triclinic HfZrO$_{4}$ (HZO) (P-1, #2), Gd atom occupying a Hf lattice site, ordered alloy, chemical potentials referenced to the elemental phases by DFT-HSE06 (remark: a hybrid suits this metal reservoir poorly; the guest's 4f shell is frozen; not checked against measurements) -> defect formation energy with E$_{F}$ halfway between the VBM and CBM 1.45 eV, thermodynamically stable charge state at E$_{F}$ = E$_{VBM}$ + E$_{g}$/2 -1 e, defect formation energy of the -1 charge state for E$_{F}$ at the valence band edge 4.17 eV
O interstitial in 2:1:3 (In:Ga:Zn) amorphous In-Ga-Zn oxide, at a site where it rests at charge 0 as a peroxide ion, with O bonded to Zn at 1.90 Å, Zn at 2.05 Å, and O bonded to Zn at 2.08 Å, Zn at 2.12 Å, In at 2.14 Å by DFT-r2SCAN (remark: a learned potential made the glass; not checked against measurements, and a related check on crystals missed; a single hole may be bound too weakly; one site in one model) -> acceptor level (−/0) below E$_{c}$ 0.78 eV, double acceptor level (2−/−) below E$_{c}$ 0.88 eV, acceptor level (−/0) above E$_{v}$ 0.32 eV, double acceptor level (2−/−) above E$_{v}$ 0.22 eV
amorphous In-Ga oxide (In:Ga = 3:1), O atom (bonded to 3 In and 1 Ga at 1.82 to 2.34 Å), defect-free, quenched sample 3 by r²SCAN with semicore states (remark: such values missed their lab check; a learned potential made the glass) -> C_Q (e²qQ/h) of ¹⁷O -1.82 MHz
hexagonal NbN (niobium mononitride) (P-6m2, #187), migration of the H interstitial by r²SCAN+rVV10 on rescaled r²SCAN geometries (remark: not checked against measurements) -> [001] migration barrier ΔE$_{mig}$ without zero-point vibrational energy (ZPVE) 1.44 eV, E$_{m}$ along [001] (incl. r2SCAN ZPE) 1.35 eV
gaseous OsI, name: osmium monoiodide by binary-encounter-Bethe (BEB) theory on Hartree-Fock orbitals with an ωB97M-V threshold (remark: not checked against measurements; its ionization threshold is unsure; Hartree-Fock's electronic state may differ from DFT's) -> total EI cross section (70 eV) 11.8 Å², total EI cross section (100 eV) 11.0 Å², total EI cross section (200 eV) 8.28 Å², total EI cross section (500 eV) 4.70 Å², total EI cross section (1000 eV) 2.81 Å²
gas-phase dissociative ionization e⁻ + NHSiMe3 → SiMe3⁺ + NH + 2 e⁻, parent molecule: trimethylsilylaminyl radical by B2GP-PLYP-D3(BJ)//ωB97X-D3(BJ) (remark: not checked against measurements) -> thermodynamic threshold (T = 0 K) 10.03 eV
EtOH adsorbed on a free monolayer of WS2, 0.72 intact molecules per nm² by rev-vdW-DF2//r²SCAN+rVV10 (remark: not checked against measurements) -> electronic adsorption energy ΔE$_{ads}$, exothermic negative -0.27 eV
gaseous Hmmp, name: 1-methoxy-2-methyl-2-propanol by PBE0-D3(BJ)//ωB97X-D3(BJ) -> vertical ionization energy 9.61 eV, adiabatic IE 8.55 eV
Ge–Si bond cleavage in GeH$_{2}$(OH)-SiH$_{3}$ (a cluster model of SiGe) by F⁻ in aqueous solution, extra explicit waters: 3, etchant: 1 M, mechanism: associative by r²SCAN-D4/SMD//B3LYP-D4 (remark: this method missed its lab check; no saddle was found, so a constrained structure stands in for it; in ωB97M-V/SMD it lies below a neighboring minimum, so is no barrier from that side) -> Gibbs free energy of TS3 (Ge-O bond formation) relative to the separated reactants at 25 °C 126.2 kJ/mol
ferroelectric Pca2_1 ZrO$_{2}$(001) film sandwiched between N-terminated WN(0001) electrodes under short-circuit conditions, t$_{FE}$ = 8 cation layers, WN (NiAs type) strained to the FE, abrupt interfaces, single domain, P referenced to Fm-3m fluorite by TASK on r²SCAN+rVV10 geometries (remark: not checked against measurements; the electrode is strained by up to 6.8%; an electrode reconstructed) -> through-thickness electric field in the film (positive along P, negative against it) 10.4 MV/cm
gaseous RuO2I, name: iododioxoruthenium by ωB97M-V//ωB97X-D3(BJ) -> ground-state 2S + 1 value 2
gaseous HfCpBr2, name: dibromo(cyclopentadienyl)hafnium by ωB97X-D3(BJ) -> minimum Hf–C distance between central atom and ligand 2.427 angstrom, longest Hf–C distance from the central atom to a ligand 2.486 angstrom, Hf–Br distance (center to ligand) 2.502 angstrom, bond angle ∠(Br–Hf–Br) 116 degrees, smallest Br–Hf–Cp(centroid) angle 120 degrees, Br-Hf-Cp angle (max.) 124 degrees
CH$_{3}$OH* → CH$_{3}$O* + H* on Mo(110) already carrying 10.7 × 10¹⁴ F adatoms/cm², lateral cell area: 1.12 nm² by optB88-vdW//rev-vdW-DF2 (remark: the same calculation in rev-vdW-DF2 missed its lab check on clean surfaces' barriers; the layer has a lower arrangement that the search missed; the barrier may be too high, as the path starts above the reactants' lowest state; counts from the reactant's rearranged layer; the top may be too high, as its layer is in a higher form than the reactant's) -> reverse barrier referenced to the products adsorbed separately 2.04 eV, transition-state destabilisation relative to the clean surface, both energies referenced to the gas (positive = less stable) 0.31 eV
single Cr adatom on monolayer MoS$_{2}$ by HSE06//r²SCAN+rVV10 (remark: the same calculation in r2SCAN+rVV10 missed its lab check on barriers) -> lowest hopping diffusion barrier 0.178 eV
hydroxylated wurtzite ZnO(0001), with 5.6 bridging OH per nm², reaction O-H* + Sn(tBu)(NMe2)3 → O-Sn(tBu)(NMe2)2* + HNMe2 (first ligand exchange), 1.08 nm² cell by rev-vdW-DF2//r²SCAN+rVV10 (remark: r2SCAN+rVV10 missed its lab check on barriers; the polar slab has an unscreened field) -> forward reaction barrier from the adsorbed state 0.11 eV, transition state energy with respect to the isolated reactants -1.42 eV, activation energy of the reverse reaction starting from the adsorbed products 0.63 eV, max(E$_{j}$ − E$_{i}$) over all states i and later states j of the reaction path, including the desorbed state 0.42 eV
third intermediate in the aqueous cleavage of the Si-Si bond of Si(SiH3)2(OH)-SiH3 (a cluster model of silicon) by water, 4 further explicit waters, in pure water, associative path; at this point: with the bond broken and a new group on the center by B3LYP-D4/C-PCM -> silicon–silicon separation along the bond to the leaving group 4.015 angstrom
cubic Ge (germanium) (Fd-3m, #227), stretched along [100] with all other stress components relaxed to a constant 4 GPa hydrostatic pressure, stress and strain in excess of their hydrostatic values by DFT-r2SCAN -> [010] lateral strain at a longitudinal tensile strain of 15% -3.2 %, [010] lateral strain at a longitudinal tensile strain of 17.5% -3.6 %, [010] lateral strain at a longitudinal tensile strain of 20% -4.1 %, [010] lateral strain at a longitudinal tensile strain of 22.5% -4.6 %, [010] lateral strain at a longitudinal tensile strain of 25% -5.2 %, [010] lateral strain at a longitudinal tensile strain of 27.5% -6.2 %
tetragonal TiAl$_{3}$ (titanium trialuminide) (I4/mmm, #139), Fe dissolved, chemical potentials bounded by the elemental phases or spontaneous vacancy formation, competing compounds not considered by optB86b-vdW on r²SCAN geometries (remark: the same calculation in r2SCAN missed its lab check; this route is in doubt) -> equilibrium E$_{a}$ for Al-vacancy-assisted diffusion from the ground-state site, Ti-rich 2.53 eV, equilibrium activation energy Q for diffusion via Al vacancies in the Al-rich limit, measured from its lowest-energy site 4.66 eV
amorphous Si$_{28}$B$_{24}$N$_{54}$C$_{8}$H$_{10}$ cell representing SiBCN with 8 at.% H, one CO2 molecule by r²SCAN+rVV10 (remark: not checked against measurements; the glass is a bond-switching model; for the intact gas, which may also react with the glass; may be too low, as a cell with no path isn't counted; in some cells the gas reacts beyond the saddle) -> median percolation barrier for permeation through 3 glass cells, each measured from the free gas 0.73 eV, permeation barrier height ΔE‡ + ΔZPE (highest point of the easiest path through the glass minus the free gas, median of 3 cells) 0.76 eV, activation energy for diffusion, from the most stable site to the top of the easiest path through the glass (median of 3 cells) 1.29 eV, diffusion barrier including zero-point energy, from the lowest-energy site to the top of the easiest path through the glass (median over 3 cells) 1.29 eV
gas-phase ligand exchange between GeCl$_{4}$ and Zn(C$_{2}$H$_{5}$)$_{2}$ to form GeCl$_{3}$CH$_{2}$CH$_{3}$ and Zn(C$_{2}$H$_{5}$)Cl by ωB97X-D3(BJ) -> first reactant's reacting Ge–Cl bond length 2.11 angstrom, Mayer bond order (MBO) of the reactive Ge–Cl bond in the first reactant 1.12, Hirshfeld atomic charge on germanium in reactant 1 0.42 e, bond distance d(Zn–C) (reactant 2, reacting bond) 1.96 angstrom, Mayer bond order of the second reactant's reacting zinc–carbon bond 0.97, Hirshfeld charge on Zn in the second reactant 0.48 e
an O vacancy near the interface of amorphous HfO2 on amorphous SiO2, 5.5 Å into the amorphous HfO2 from interface 1, total charge +1, reaction: H in the O vacancy → the vacancy + H on a nearby anion by r²SCAN + harmonic transition-state theory (remark: one path at one site in one model; only H's modes are counted; no tunnelling; not checked against measurements) -> forward-rate isotope ratio, H over D, at T = 125 °C 1.7, forward-rate isotope ratio, H over D, at T = 400 °C 1.5
amorphous In-Ga oxide (In:Ga = 1:2), O atom (bonded to 1 In and 2 Ga; 3.87 Å from the defect) at an O vacancy (charge +2; the missing O was bonded to 1 In and 2 Ga; nearest metals In at 1.9 Å, Ga at 2.0 Å, Ga at 2.1 Å, In at 3.3 Å and In at 3.4 Å) by HSE06 on r²SCAN geometries (remark: such values missed their lab check; a learned potential made the glass; includes a lasting rearrangement of the glass) -> C_Q (e²qQ/h) of ¹⁷O 6.02 MHz
gas-phase reaction Si(CH2tBu)(NMe2)3 → Si(NMe2)3 + CH2tBu by CCSD(T)//PBE0-D3(BJ) -> bond strength as the dissociation enthalpy at T = 298 K 369.7 kJ/mol
alpha-quartz silicon dioxide, C–Ge defect pair (C$_{\mathrm{Si}}$–Ge$_{\mathrm{Si}}$), charge +1, spin 1/2, about C1 symmetry, nucleus: O with 2 Si at 1.60 to 1.62 Å, 2.57 Å from the atom with the most spin by DFT-HSE06 -> ¹⁷O A$_{iso}$ -2.82 MHz, ¹⁷O anisotropic hfi parameter (A∥ − a)/2 -9.78 MHz, quadrupolar coupling constant χ of oxygen-17 -5.28 MHz, η$_{Q}$ 0.43, net unpaired spin inside the atomic Voronoi polyhedron 0.050 electrons, s-orbital spin population in the atom's PAW sphere 0.001 electrons